Crystal, System, Functional, Smallest WBI between V and a bonded Cl atom, Greatest Wiberg index W(V–Cl), V–OH Wiberg bond index (min), V–OH Wiberg bond order (highest value), WBI_min(V–OH2), Largest Wiberg index between vanadium and any aqua ligand
aqueous species VCl2(OH)2(H2O)2⁻, "octahedral, spin multiplicity 3", ωB97M-V/SMD//B3LYP-D4 with no outer waters, 0.40, 0.41, 0.74, 0.75, 0.22, 0.23